With PBE+D3(BJ), we obtain for TaNbWSe2S4 in Cm a ΔE_mix vs. Cm TaNbWS6 and Cm TaNbWSe6 of 4.382 meV per atom.